Calculated properties

- orthorhombic TiTaNb5Ru7 (space group Amm2, #38), under uniaxial strain of +2% in the [100] direction: PET-MAD-S 1.6 (machine-learned potential) volume 16 Å^3/atom